Relaxed structures from a DFT study of F on Se's site at the I2 stacking fault on (0001) in CdSe (P63mc)

They can include metastable forms and reference structures, such as a clean host or a free molecule. Learned potentials proposed many of the starting structures, and made any amorphous part.

A guest at one site (Cd96FSe95, charge +1), relaxed in r2SCAN:
192
Lattice="13.0197 -7.5169 0 0 15.0338 0 -2.1699 -1.2528 28.3137" pbc="T T T"
Cd 6.51 -3.754 0.001
Cd 10.853 -3.754 0.003
Cd 0.004 0.003 0.006
Cd 4.337 0 0.008
Cd 8.681 -0.002 0.008
Cd 2.168 3.756 0.008
Cd 6.51 3.758 0.01
Cd 10.855 3.757 0.006
Cd 0.004 7.515 0.001
Cd 4.339 7.519 0.008
Cd 8.681 7.522 0.006
Cd 2.175 11.276 0.003
Se 6.507 -3.757 2.661
Se 10.85 -3.757 2.662
Se 0.001 0.001 2.664
Se 4.337 0 2.666
Se 8.677 0 2.665
Se 2.168 3.756 2.667
Se 6.507 3.757 2.669
Se 10.849 3.758 2.665
Se 0 7.514 2.661
Se 4.338 7.514 2.665
Se 8.678 7.517 2.665
Se 2.172 11.274 2.662
Cd 10.849 -6.263 3.533
Cd 4.339 -2.505 3.542
Cd 8.678 -2.507 3.536
Cd 2.169 1.252 3.545
Cd 6.507 1.251 3.542
Cd 10.85 1.25 3.534
Cd 0 5.01 3.542
Cd 4.337 5.009 3.542
Cd 8.678 5.01 3.539
Cd 2.168 8.769 3.536
Cd 6.508 8.771 3.534
Cd 0.001 12.527 3.533
Se 10.846 -6.264 6.197
Se 4.335 -2.506 6.206
Se 8.676 -2.508 6.199
Se 10.846 1.248 6.197
Se 2.167 1.251 6.21
Se 6.504 1.25 6.207
Se -0.002 5.007 6.206
Se 4.335 5.008 6.207
Se 8.673 5.008 6.204
Se 2.166 8.768 6.199
Se 6.504 8.769 6.197
Se -0.001 12.525 6.197
Cd 6.507 -3.76 7.067
Cd 10.844 -3.76 7.072
Cd -0.007 -0.004 7.063
Cd 4.336 -0.002 7.08
Cd 8.677 -0.003 7.066
Cd 2.166 3.756 7.08
Cd 6.504 3.755 7.077
Cd 10.848 3.754 7.06
Cd -0.003 7.515 7.067
Cd 4.336 7.516 7.066
Cd 8.675 7.518 7.06
Cd 2.166 11.271 7.072
Se 6.505 -3.761 9.735
Se 10.84 -3.761 9.74
Se -0.023 -0.013 9.734
Se 8.683 -0.008 9.737
Se 10.846 3.75 9.728
Se -0.004 7.514 9.735
Se 4.334 7.524 9.737
Se 8.671 7.518 9.728
Se 2.163 11.268 9.74
Se 4.332 0.001 9.753
Se 2.167 3.751 9.753
Se 6.496 3.751 9.75
Cd 10.835 -6.265 10.604
Cd 4.334 -2.514 10.595
Cd 8.67 -2.512 10.61
Cd 2.139 1.235 10.585
Cd 6.521 1.237 10.593
Cd 10.85 1.25 10.603
Cd -0.011 5.01 10.595
Cd 4.332 5.029 10.593
Cd 8.679 5.011 10.571
Cd 2.16 8.764 10.61
Cd 6.508 8.771 10.604
Cd -0.008 12.516 10.604
Se 8.699 5.022 13.243
Se 10.832 -6.266 13.271
Se 4.335 -2.527 13.264
Se 8.661 -2.503 13.278
Se 2.107 1.217 13.278
Se 6.531 1.23 13.29
Se 10.844 1.249 13.271
Se -0.021 5.018 13.264
Se 4.331 5.041 13.29
Se 2.163 8.752 13.278
Se 6.504 8.766 13.271
Se -0.01 12.513 13.271
Cd 4.31 2.488 13.709
Cd 8.699 2.541 14.118
Cd 6.55 6.263 14.118
Cd 8.668 -5.009 14.156
Cd 2.168 -1.308 14.152
Cd 6.487 -1.293 14.177
Cd 10.828 -1.253 14.154
Cd -0.049 2.532 14.152
Cd 2.123 6.265 14.177
Cd 10.862 6.271 14.159
Cd -0.004 10.011 14.156
Cd 4.329 10.003 14.154
Se 8.662 -4.953 16.815
Se 10.855 -1.25 16.812
Se 2.15 -1.226 16.803
Se 6.427 -1.144 16.828
Se 0.014 2.475 16.803
Se 8.701 2.47 16.788
Se 2.223 6.138 16.828
Se 10.804 6.237 16.814
Se 6.489 6.3 16.788
Se 0.042 9.978 16.815
Se 4.345 10.025 16.812
F 3.911 2.258 17.126
Cd 10.875 -3.755 17.7
Cd 6.478 -3.683 17.697
Cd -0.051 -0.03 17.694
Cd 8.675 -0.04 17.727
Cd 4.24 0.123 17.702
Cd 2.227 3.611 17.702
Cd 10.902 3.719 17.691
Cd 0.05 7.451 17.697
Cd 4.303 7.533 17.728
Cd 8.672 7.581 17.691
Cd 2.185 11.295 17.7
Cd 6.919 3.994 17.883
Se 6.511 -3.745 20.349
Se -0.004 -0.002 20.346
Se 4.34 0.024 20.339
Se 2.191 3.746 20.339
Se 10.852 3.757 20.345
Se 0.012 7.511 20.349
Se 8.68 7.519 20.345
Se 10.86 -3.761 20.351
Se 8.687 0 20.369
Se 6.503 3.755 20.418
Se 4.344 7.524 20.369
Se 2.173 11.285 20.351
Cd 8.682 -5.004 21.235
Cd 10.864 -1.26 21.245
Cd 2.169 -1.244 21.236
Cd 6.508 -1.246 21.242
Cd 0.007 2.501 21.236
Cd 2.175 6.259 21.242
Cd 10.85 6.264 21.242
Cd 0.007 10.021 21.235
Cd 4.341 10.039 21.245
Cd 4.304 2.485 21.295
Cd 8.709 2.496 21.275
Cd 6.516 6.294 21.275
Se 8.683 -5.006 23.888
Se 10.854 -1.251 23.896
Se 2.176 -1.247 23.888
Se 6.508 -1.247 23.892
Se 0.008 2.507 23.888
Se 4.35 2.512 23.927
Se 8.689 2.506 23.916
Se 2.174 6.259 23.892
Se 6.515 6.272 23.916
Se 10.852 6.265 23.893
Se 0.006 10.023 23.888
Se 4.344 10.026 23.896
Cd 6.514 -3.755 24.779
Cd 10.856 -3.759 24.776
Cd 0.004 0.002 24.777
Cd 4.341 -0.004 24.795
Cd 8.682 -0.007 24.786
Cd 2.167 3.761 24.795
Cd 6.526 3.768 24.8
Cd 10.865 3.763 24.788
Cd 0.005 7.519 24.779
Cd 4.335 7.522 24.786
Cd 8.691 7.528 24.788
Cd 2.173 11.281 24.776
Se 6.512 -3.757 27.434
Se 10.853 -3.759 27.431
Se 0.002 0.001 27.432
Se 4.34 -0.001 27.446
Se 8.681 -0.002 27.44
Se 2.169 3.759 27.446
Se 10.854 3.76 27.441
Se 0.002 7.518 27.434
Se 4.339 7.519 27.439
Se 8.683 7.519 27.441
Se 2.171 11.279 27.431
Se 6.512 3.76 27.45

A guest at one site (Cd96FSe95, charge +1), relaxed in r2SCAN:
192
Lattice="13.0197 -7.5169 0 0 15.0338 0 -2.1699 -1.2528 28.3137" pbc="T T T"
Cd 0.001 0 0.026
Se 10.849 -3.738 2.64
Se 4.358 -0.009 2.64
Se 10.833 3.747 2.641
Se 2.171 3.779 2.64
Se 8.662 7.508 2.641
Se 2.187 11.265 2.64
Se 6.522 -3.765 2.656
Se 0 0 2.719
Se 8.68 0 2.657
Se 6.498 3.752 2.656
Se 0 7.53 2.656
Se 4.34 7.517 2.657
Cd 10.803 -6.237 3.479
Cd 4.351 -2.512 3.511
Cd 8.68 -2.5 3.535
Cd 10.845 1.249 3.536
Cd 2.217 1.28 3.479
Cd 6.515 1.25 3.535
Cd 0.001 5.024 3.511
Cd 4.341 5.017 3.535
Cd 8.669 5.005 3.511
Cd 2.175 8.766 3.535
Cd 6.505 8.767 3.536
Cd 0 12.474 3.479
Se 10.793 -6.231 6.176
Se 4.366 -2.52 6.179
Se 8.693 -2.504 6.204
Se 6.505 1.241 6.204
Se 2.227 1.286 6.176
Se 10.842 1.263 6.204
Se 0.001 5.041 6.179
Se 4.327 5.013 6.204
Se 8.654 4.996 6.179
Se 2.178 8.78 6.204
Se 6.515 8.758 6.204
Se 0.001 12.463 6.176
Cd 0.001 0 6.366
Cd 6.534 -3.772 7.078
Cd 10.875 -3.719 7.083
Cd 4.362 -0.041 7.083
Cd 8.68 0 7.091
Cd 6.487 3.745 7.078
Cd 2.146 3.798 7.083
Cd 10.804 3.76 7.083
Cd 0.001 7.544 7.078
Cd 4.34 7.517 7.091
Cd 8.658 7.476 7.083
Cd 2.217 11.277 7.083
Se 6.535 -3.772 9.737
Se 10.918 -3.848 9.739
Se 4.229 -0.013 9.739
Se 2.103 3.669 9.739
Se 6.486 3.745 9.737
Se 10.894 3.862 9.739
Se 0.001 7.545 9.737
Se 8.791 7.503 9.739
Se 2.127 11.378 9.739
Se 8.68 0 9.751
Se 4.34 7.517 9.751
F 0 0 10.306
Cd 4.369 -2.522 10.628
Cd 8.733 -2.537 10.601
Cd 6.457 1.223 10.601
Cd 10.851 1.314 10.601
Cd 0.001 5.045 10.628
Cd 4.288 4.98 10.601
Cd 8.651 4.995 10.627
Cd 6.564 8.74 10.601
Cd 2.169 8.831 10.601
Cd 10.978 -6.338 10.667
Cd 2.043 1.179 10.668
Cd 0.001 12.676 10.668
Se 10.89 -6.287 13.288
Se 4.351 -2.512 13.276
Se 8.7 -2.512 13.254
Se 2.131 1.23 13.289
Se 6.495 1.239 13.254
Se 10.846 1.273 13.254
Se 0 5.024 13.276
Se 4.321 5.005 13.254
Se 8.669 5.005 13.275
Se 2.175 8.79 13.254
Se 6.525 8.756 13.254
Se 0 12.574 13.288
Cd 8.692 -5.018 14.134
Cd 4.329 2.499 14.135
Cd 0 10.036 14.134
Cd 2.197 -1.268 14.2
Cd 6.528 -1.263 14.153
Cd 10.85 -1.232 14.153
Cd 0 2.536 14.2
Cd 8.662 2.496 14.152
Cd 10.823 6.249 14.2
Cd 2.17 6.285 14.153
Cd 6.492 6.254 14.152
Cd 4.358 10.012 14.153
Se 8.688 -5.016 16.788
Se 2.175 -1.256 16.836
Se 6.516 -1.256 16.803
Se 10.85 -1.247 16.804
Se 0 2.511 16.836
Se 4.333 2.502 16.79
Se 8.674 2.503 16.803
Se 2.17 6.271 16.803
Se 6.505 6.26 16.803
Se 10.845 6.261 16.837
Se 0 10.032 16.788
Se 4.345 10.02 16.804
Cd 6.519 -3.764 17.687
Cd 10.84 -3.749 17.701
Cd 0 0 17.707
Cd 4.353 0.003 17.699
Cd 8.68 0.001 17.697
Cd 10.846 3.745 17.7
Cd 2.179 3.768 17.698
Cd 6.503 3.754 17.689
Cd 0 7.527 17.687
Cd 4.341 7.516 17.697
Cd 8.667 7.52 17.7
Cd 2.173 11.262 17.701
Se 6.514 -3.761 20.343
Se 6.51 3.758 20.346
Se 0 7.521 20.343
Se 10.847 -3.758 20.355
Se -0.001 0 20.361
Se 4.342 0 20.352
Se 8.68 0.002 20.351
Se 2.171 3.76 20.352
Se 10.849 3.756 20.354
Se 4.342 7.516 20.351
Se 8.677 7.518 20.354
Se 2.169 11.273 20.355
Cd 8.678 -5.012 21.239
Cd 2.172 -1.254 21.233
Cd 6.512 -1.256 21.226
Cd 10.852 -1.25 21.226
Cd 0 2.508 21.233
Cd 4.342 2.507 21.23
Cd 8.678 2.507 21.235
Cd 2.168 6.267 21.225
Cd 6.51 6.262 21.234
Cd 10.847 6.262 21.232
Cd -0.001 10.022 21.239
Cd 4.344 10.023 21.226
Se 8.68 -5.015 23.898
Se 2.167 -1.251 23.894
Se 6.51 -1.254 23.885
Se 10.851 -1.251 23.885
Se 0 2.503 23.894
Se 4.34 2.505 23.888
Se 8.682 2.508 23.895
Se 2.169 6.265 23.885
Se 6.513 6.265 23.895
Se 10.849 6.264 23.893
Se -0.003 10.025 23.898
Se 4.342 10.023 23.885
Cd 6.509 -3.757 24.762
Cd 10.851 -3.755 24.76
Cd -0.004 -0.002 24.774
Cd 4.342 -0.001 24.759
Cd 8.68 -0.002 24.759
Cd 2.171 3.76 24.759
Cd 6.508 3.757 24.763
Cd 10.849 3.763 24.777
Cd 0 7.515 24.762
Cd 4.339 7.517 24.759
Cd 8.683 7.514 24.777
Cd 2.173 11.274 24.76
Se 6.506 -3.755 27.426
Se 10.85 -3.752 27.425
Se -0.006 -0.004 27.443
Se 4.345 0.001 27.424
Se 8.679 -0.005 27.423
Se 2.174 3.762 27.424
Se 6.505 3.756 27.427
Se 10.85 3.766 27.446
Se 0.001 7.512 27.426
Se 4.336 7.519 27.423
Se 8.686 7.513 27.446
Se 2.176 11.272 27.425
Cd 4.344 -5.014 28.302
Cd 8.678 -5.004 28.284
Cd 2.177 -1.254 28.283
Cd 6.51 -1.252 28.303
Cd 0.002 2.513 28.283
Cd 4.336 2.503 28.301
Cd 8.675 2.5 28.285
Cd -2.17 6.269 28.302
Cd 2.171 6.264 28.303
Cd 6.502 6.263 28.285
Cd 0.006 10.017 28.284

A guest at one site (Cd96FSe95, charge +1), relaxed in r2SCAN:
192
Lattice="13.0197 -7.5169 0 0 15.0338 0 -2.1699 -1.2528 28.3137" pbc="T T T"
Cd 10.845 -3.772 0.01
Cd 4.32 -0.002 0.027
Cd 2.161 3.738 0.027
Cd 10.846 3.752 0
Cd 8.675 7.513 0
Cd 13.012 7.51 0.014
Cd 2.158 11.273 0.01
Se 6.488 3.743 2.645
Se 6.496 -3.767 2.652
Se 10.84 -3.786 2.68
Se -0.019 -0.014 2.69
Se 4.296 0.006 2.701
Se 8.66 -0.014 2.651
Se 2.155 3.714 2.701
Se 10.846 3.751 2.67
Se -0.012 7.505 2.652
Se 4.32 7.503 2.651
Se 8.674 7.514 2.67
Se 2.143 11.276 2.68
Cd 4.33 -2.516 3.521
Cd 8.668 -2.519 3.521
Cd 6.495 1.242 3.522
Cd 10.832 1.236 3.51
Cd -0.011 5.004 3.522
Cd 4.325 5 3.522
Cd 8.657 4.995 3.499
Cd 2.155 8.763 3.521
Cd 6.489 8.759 3.51
Cd 10.841 -6.286 3.577
Cd 2.122 1.223 3.635
Cd -0.021 12.527 3.577
Se 4.339 -2.515 6.193
Se 8.668 -2.522 6.191
Se 6.49 1.243 6.194
Se 10.827 1.223 6.179
Se -0.006 5.012 6.193
Se 4.324 4.996 6.194
Se 8.643 4.988 6.167
Se 2.152 8.764 6.191
Se 6.475 8.761 6.179
Se 10.817 -6.279 6.268
Se 2.061 1.187 6.338
Se -0.027 12.503 6.268
Cd 4.324 -0.009 7.036
Cd 2.156 3.745 7.036
Cd 10.79 3.717 7.039
Cd 8.616 7.482 7.039
Cd 6.504 -3.776 7.067
Cd 10.845 -3.739 7.065
Cd 8.658 -0.019 7.064
Cd 6.489 3.744 7.076
Cd -0.016 7.518 7.068
Cd 4.314 7.504 7.064
Cd 2.187 11.258 7.064
Cd -0.126 -0.076 7.191
F -0.504 -0.293 9.531
Se 10.924 -3.861 9.726
Se 6.531 -3.758 9.73
Se 4.396 -0.044 9.717
Se 8.734 -0.046 9.728
Se 6.461 3.728 9.74
Se 2.162 3.825 9.717
Se 10.795 3.774 9.702
Se 0.013 7.531 9.731
Se 8.667 7.457 9.702
Se 4.33 7.584 9.728
Se 2.12 11.387 9.726
Cd 10.871 -6.4 10.5
Cd -0.104 12.612 10.5
Cd 8.741 -2.566 10.605
Cd 6.588 1.215 10.615
Cd 10.87 1.269 10.616
Cd 8.617 4.972 10.637
Cd 4.348 5.095 10.615
Cd 2.15 8.85 10.605
Cd 6.536 8.776 10.616
Cd 4.357 -2.548 10.652
Cd -0.026 5.044 10.652
Cd 2.691 1.551 10.808
Se 10.929 -6.299 13.154
Se 0.012 12.611 13.154
Se 4.383 -2.512 13.288
Se 8.728 -2.512 13.256
Se 2.19 1.262 13.32
Se 6.525 1.25 13.269
Se 10.869 1.286 13.265
Se 0.019 5.048 13.288
Se 4.347 5.021 13.269
Se 8.687 5.013 13.281
Se 2.19 8.811 13.256
Se 6.55 8.766 13.265
Cd 8.754 -5.035 14.1
Cd 2.203 -1.286 14.147
Cd -0.01 2.547 14.146
Cd 0.019 10.095 14.1
Cd 6.563 -1.257 14.161
Cd 10.863 -1.214 14.169
Cd 4.388 2.53 14.207
Cd 8.69 2.509 14.171
Cd 2.196 6.308 14.161
Cd 6.52 6.267 14.171
Cd 10.859 6.267 14.156
Cd 4.382 10.011 14.169
Se 8.72 -5.016 16.76
Se 6.534 -1.255 16.809
Se 2.182 -1.249 16.792
Se 10.865 -1.237 16.815
Se 0.012 2.51 16.791
Se 4.356 2.512 16.839
Se 8.693 2.51 16.819
Se 2.183 6.282 16.81
Se 6.523 6.269 16.819
Se 10.866 6.271 16.797
Se 4.364 10.023 16.815
Se 0.018 10.056 16.76
Cd 6.551 -3.769 17.681
Cd 10.865 -3.749 17.693
Cd 0.015 0.006 17.693
Cd 4.358 -0.01 17.696
Cd 8.693 0.006 17.714
Cd 2.173 3.775 17.696
Cd 6.532 3.769 17.72
Cd 10.869 3.763 17.694
Cd 4.355 7.521 17.714
Cd 8.696 7.527 17.694
Cd 0.014 7.554 17.681
Cd 2.188 11.279 17.693
Se 6.526 -3.762 20.34
Se 10.859 -3.755 20.346
Se 0.009 0.002 20.345
Se 10.861 3.761 20.347
Se 0.008 7.528 20.34
Se 8.691 7.521 20.348
Se 2.18 11.277 20.346
Se 4.348 -0.002 20.351
Se 8.688 0.002 20.365
Se 2.175 3.762 20.351
Se 6.518 3.76 20.37
Se 4.348 7.518 20.365
Cd 8.692 -5.009 21.241
Cd 2.177 -1.253 21.235
Cd 6.516 -1.259 21.237
Cd 10.865 -1.249 21.235
Cd 0.006 2.507 21.235
Cd 4.343 2.504 21.24
Cd 8.694 2.51 21.242
Cd 2.17 6.268 21.236
Cd 6.523 6.269 21.242
Cd 10.859 6.267 21.234
Cd 0.011 10.028 21.241
Cd 4.353 10.029 21.235
Se 8.684 -5.014 23.898
Se 2.166 -1.256 23.894
Se 6.508 -1.257 23.896
Se 10.853 -1.26 23.896
Se -0.002 2.499 23.894
Se 4.338 2.502 23.9
Se 8.683 2.505 23.9
Se 2.167 6.26 23.896
Se 6.513 6.263 23.9
Se 10.851 6.262 23.893
Se 0.002 10.023 23.898
Se 4.338 10.024 23.896
Cd 6.512 -3.764 24.774
Cd 10.853 -3.764 24.785
Cd -0.001 -0.004 24.779
Cd 4.335 -0.006 24.775
Cd 8.681 -0.004 24.769
Cd 2.165 3.753 24.776
Cd 6.51 3.756 24.776
Cd 10.852 3.759 24.779
Cd -0.001 7.517 24.774
Cd 4.339 7.516 24.769
Cd 8.684 7.514 24.779
Cd 2.169 11.277 24.785
Se 6.509 -3.771 27.437
Se 10.847 -3.773 27.45
Se -0.013 -0.01 27.444
Se 4.32 -0.016 27.44
Se 8.671 -0.005 27.434
Se 2.149 3.745 27.44
Se 6.504 3.752 27.441
Se 10.843 3.757 27.443
Se -0.008 7.518 27.437
Se 4.334 7.507 27.434
Se 8.678 7.508 27.443
Se 2.158 11.277 27.45
Cd 6.5 -1.261 28.298
Cd 10.842 -1.26 28.299
Cd 4.328 2.496 28.292
Cd 2.16 6.255 28.298
Cd 4.332 10.016 28.299

A guest at one site (Cd96FSe95, charge +1), relaxed in r2SCAN:
192
Lattice="13.0197 -7.5169 0 0 15.0338 0 -2.1699 -1.2528 28.3137" pbc="T T T"
Cd 10.862 -3.778 0.03
Cd 0.01 -0.006 0.016
Cd 4.345 -0.002 0.007
Cd 2.178 3.747 0.013
Cd 10.865 3.757 0.013
Cd 8.702 7.517 0.031
Cd 2.175 11.272 0.006
Se 6.534 -3.772 2.648
Se 10.867 -3.802 2.704
Se 0.021 -0.012 2.692
Se 4.347 -0.002 2.677
Se 8.703 -0.012 2.654
Se 2.183 3.732 2.683
Se 6.526 3.752 2.656
Se 10.879 3.761 2.684
Se 0.014 7.507 2.655
Se 4.362 7.504 2.656
Se 8.726 7.524 2.704
Se 2.175 11.27 2.676
Cd 4.366 -2.521 3.504
Cd 8.696 -2.515 3.525
Cd 6.533 1.244 3.514
Cd 10.867 1.247 3.525
Cd 0.014 5.006 3.524
Cd 4.353 4.999 3.526
Cd 8.692 5.002 3.524
Cd 2.189 8.755 3.514
Cd 6.527 8.761 3.526
Cd 10.9 -6.293 3.638
Cd 2.18 1.233 3.582
Cd 0.022 12.53 3.582
Se 4.379 -2.528 6.171
Se 8.698 -2.52 6.197
Se 6.548 1.246 6.182
Se 10.871 1.249 6.195
Se 0.009 5.013 6.196
Se 4.354 4.996 6.196
Se 8.683 5.003 6.196
Se 2.195 8.741 6.182
Se 6.532 8.761 6.198
Se 10.961 -6.328 6.341
Se 2.205 1.24 6.273
Se 0.029 12.505 6.273
Cd 10.866 -3.77 7.039
Cd 4.407 -0.033 7.043
Cd 8.699 7.51 7.039
Cd 2.232 11.235 7.043
Cd 6.533 -3.771 7.08
Cd 8.708 -0.012 7.068
Cd 6.518 3.742 7.071
Cd 10.836 3.742 7.068
Cd 2.177 3.779 7.068
Cd 0.019 7.519 7.071
Cd 4.364 7.499 7.068
Cd 0.128 -0.074 7.196
F 0.505 -0.291 9.536
Se 6.561 -3.787 9.744
Se 10.861 -3.691 9.721
Se 4.355 -0.058 9.706
Se 8.693 0.068 9.731
Se 2.099 3.656 9.73
Se 6.492 3.76 9.734
Se 10.903 3.872 9.73
Se -0.01 7.532 9.734
Se 4.288 7.472 9.731
Se 8.628 7.474 9.721
Se 2.228 11.292 9.706
Cd 2.151 1.118 10.505
Cd 0.108 12.612 10.505
Cd 4.406 -2.543 10.641
Cd 8.675 -2.421 10.619
Cd 6.487 1.26 10.619
Cd 10.873 1.334 10.608
Cd 4.281 4.951 10.608
Cd 6.435 8.732 10.618
Cd 2.153 8.786 10.62
Cd 0.029 5.045 10.656
Cd 8.666 4.97 10.656
Cd 10.332 -5.964 10.811
Se 2.094 1.218 13.158
Se -0.007 12.611 13.158
Se 10.834 -6.254 13.324
Se 4.336 -2.503 13.285
Se 8.675 -2.494 13.273
Se 6.473 1.25 13.269
Se 10.833 1.295 13.26
Se -0.015 5.048 13.292
Se 4.295 5.005 13.26
Se 8.64 5.006 13.291
Se 2.154 8.803 13.269
Se 6.499 8.769 13.272
Cd 4.269 2.483 14.104
Cd 10.821 6.232 14.15
Cd -0.015 10.095 14.104
Cd 8.636 -4.986 14.21
Cd 2.164 -1.249 14.162
Cd 6.503 -1.249 14.175
Cd 10.827 -1.207 14.164
Cd 0.014 2.548 14.151
Cd 8.642 2.495 14.173
Cd 2.16 6.303 14.174
Cd 6.46 6.262 14.164
Cd 4.334 10.027 14.174
Se 8.666 -5.003 16.842
Se 2.157 -1.245 16.802
Se 6.5 -1.247 16.823
Se 10.84 -1.233 16.812
Se -0.008 2.511 16.796
Se 4.302 2.501 16.764
Se 8.659 2.507 16.819
Se 2.158 6.28 16.82
Se 6.488 6.263 16.812
Se 10.841 6.269 16.794
Se 4.33 10.028 16.822
Se -0.015 10.057 16.764
Cd 6.49 -3.747 17.724
Cd 10.85 -3.741 17.698
Cd -0.012 0.007 17.697
Cd 4.327 0.011 17.7
Cd 8.668 0.005 17.718
Cd 6.471 3.749 17.682
Cd 2.158 3.769 17.7
Cd 10.834 3.764 17.697
Cd 4.33 7.525 17.718
Cd 8.665 7.508 17.697
Cd -0.011 7.555 17.685
Cd 2.154 11.281 17.699
Se -0.007 0.004 20.35
Se 6.495 3.757 20.34
Se -0.006 7.529 20.343
Se 6.503 -3.755 20.374
Se 10.848 -3.753 20.353
Se 4.333 0.006 20.354
Se 8.675 0.002 20.369
Se 2.164 3.762 20.353
Se 10.843 3.761 20.35
Se 4.336 7.521 20.368
Se 8.675 7.516 20.352
Se 2.163 11.279 20.353
Cd 8.68 -5.012 21.238
Cd 2.163 -1.249 21.237
Cd 6.501 -1.247 21.248
Cd 10.852 -1.248 21.243
Cd -0.005 2.509 21.24
Cd 4.333 2.51 21.248
Cd 8.668 2.514 21.235
Cd 2.159 6.27 21.236
Cd 6.507 6.259 21.238
Cd 10.845 6.266 21.239
Cd -0.007 10.029 21.243
Cd 4.33 10.027 21.251
Se 8.686 -5.016 23.897
Se 2.17 -1.254 23.897
Se 6.511 -1.254 23.906
Se 10.854 -1.258 23.902
Se 0 2.503 23.899
Se 4.345 2.507 23.906
Se 8.68 2.509 23.896
Se 2.171 6.263 23.897
Se 6.516 6.26 23.897
Se 10.852 6.263 23.897
Se 0 10.023 23.901
Se 4.34 10.021 23.91
Cd 6.518 -3.763 24.779
Cd 10.851 -3.764 24.787
Cd 0.001 -0.002 24.78
Cd 4.339 -0.002 24.778
Cd 8.684 0.004 24.773
Cd 2.169 3.757 24.776
Cd 6.515 3.76 24.79
Cd 10.85 3.759 24.78
Cd 0.003 7.517 24.778
Cd 4.346 7.51 24.777
Cd 8.683 7.514 24.782
Cd 2.169 11.277 24.783
Se 6.533 -3.771 27.444
Se 0.005 -0.008 27.445
Se 4.347 -0.009 27.442
Se 8.691 0.003 27.437
Se 2.172 3.749 27.44
Se 10.859 3.758 27.444
Se 0.012 7.515 27.441
Se 4.362 7.502 27.442
Se 8.695 7.508 27.447
Se 2.177 11.272 27.447
Se 10.855 -3.772 27.453
Se 6.524 3.761 27.455
Cd 6.524 -1.26 28.3
Cd 4.349 2.501 28.302
Cd -2.161 6.258 28.301
Cd 2.183 6.257 28.302
Cd 4.354 10.014 28.295
